Crystal; Symmetry; System; Functional; Result
Hf2ZrCN2; I4/mmm; Mo substituting for Zr, 1 in 5; PBEsol; "a 3.199 Å; c 13.69 Å; average distance from the dopant site to its 6 nearest neighbors 2.260 Å; relative change in mean atomic volume -1.429 %"
zircon-type LuVO4; I41/amd; (110) surface, 7.5 Å film; r2SCAN+rVV10; surface energy σ 1.15 J m-2